RPBE + defect scattering theory gives the rearranged configuration of C initially on the W site in Al5W (P6_322) (remark: not checked against measurements; only the initial slope, as a whole at.% may add far less; a host atom left its site as it relaxed) a direction-averaged residual resistivity per atomic percent in the dilute limit of 92.8 μΩ cm per at.%.